Calculated properties

| formula | space group | system | theory | remark | result |
|---|---|---|---|---|---|
| NbPtAg4 | F-43m | on the lattice of NbPtCu4 | DFT (r2SCAN) | - | D(E) averaged from about 0.2 eV below to about 0.2 eV above EF 0.544 states/eV per atom |
| PdSnF6 | R-3 | +1.5% biaxial strain in the (0001) plane | DFT (PBEsol) | - | D(E) averaged from about 0.2 eV below to about 0.2 eV above EF 0.619 states/eV per atom; E_strain 0.144 meV per atom; half-trace of the in-plane stress tensor (compression negative) 0.154 GPa |
| BaLaPt2Zn2 | P-3m1 | - | PBEsol+U | doubtful | D(E) averaged from about 0.2 eV below to about 0.2 eV above EF 0.571 states/eV per atom |
| LaIrSn3 | I4mm | - | WC | - | D(E) averaged from about 0.2 eV below to about 0.2 eV above EF 0.354 states/eV per atom |
| NbCu2 | Immm | on the lattice of NbPd2 | DFT (r2SCAN) | - | D(E) averaged from about 0.2 eV below to about 0.2 eV above EF 0.672 states/eV per atom; average band velocity magnitude at EF 3.627 10⁵ m/s; isotropically averaged Drude plasma energy 4.734 eV; mean ρ0 × λ over crystal directions 11.36 10⁻¹⁶ Ω m² |
| Y3Cu3SiGe2 | P-62m | - | hybrid DFT (HSE06) | - | D(E) averaged from about 0.2 eV below to about 0.2 eV above EF 0.079 states/eV per atom |
| HfMo2N | P4/nmm | - | WC | - | D(E) averaged from about 0.2 eV below to about 0.2 eV above EF 0.488 states/eV per atom |
| NaZn4As3 | R-3m | - | DFT-LDA | - | D(E) averaged from about 0.2 eV below to about 0.2 eV above EF 0.065 states/eV per atom |
| Nb5Cr | Cmmm | -3.6% biaxial strain in the (010) plane, other dimensions held | DFT (PBEsol) | - | D(E) averaged from about 0.2 eV below to about 0.2 eV above EF 1.192 states/eV per atom; E_strain 56.20 meV per atom; half-trace of the in-plane stress tensor (compression negative) -16.50 GPa |
| CaZnSi2 | R-3m | - | DFT (PBEsol) | doubtful | D(E) averaged from about 0.2 eV below to about 0.2 eV above EF 0.382 states/eV per atom |
| SrCuIn | C2/m | on the lattice of SrAgIn | DFT (r2SCAN) | - | D(E) averaged from about 0.2 eV below to about 0.2 eV above EF 0.514 states/eV per atom; isotropically averaged Drude plasma energy 3.446 eV; mean ρ0 × λ over crystal directions 23.61 10⁻¹⁶ Ω m² |
| ordered ZrIn0.5Al0.5 | P4/mmm | +1% biaxial strain in the (100) plane, other dimensions held | HISS | - | D(E) averaged from about 0.2 eV below to about 0.2 eV above EF 0.473 states/eV per atom; average band velocity magnitude at EF 5.568 10⁵ m/s; E_strain 3.451 meV per atom; half-trace of the in-plane stress tensor (compression negative) 2.620 GPa |
| Hf2Pd | I4/mmm | - | DFT-LDA | doubtful: the cell isn't fully relaxed | D(E) averaged from about 0.2 eV below to about 0.2 eV above EF 1.565 states/eV per atom; average band velocity magnitude at EF 2.556 10⁵ m/s |
| YScIn2N4 | Cmmm | - | DFT (PBEsol) | - | D(E) averaged from about 0.2 eV below to about 0.2 eV above EF 0.037 states/eV per atom |
| ordered Ti0.5Zr0.5WSi | I4mm | - | N12 | - | D(E) averaged from about 0.2 eV below to about 0.2 eV above EF 0.541 states/eV per atom |
| TiRhCuSi2 | I-4m2 | on the lattice of ZrRhCuSi2 | DFT (r2SCAN) | - | D(E) averaged from about 0.2 eV below to about 0.2 eV above EF 0.568 states/eV per atom; isotropically averaged Drude plasma energy 3.463 eV; basal-plane Drude plasma energy ħω_p 3.346 eV; Drude plasma energy ħω_p along the c axis 3.684 eV; mean ρ0 × λ over crystal directions 14.65 10⁻¹⁶ Ω m²; basal-plane resistivity scaling figure of merit (ρ0λ) 15.69 10⁻¹⁶ Ω m² |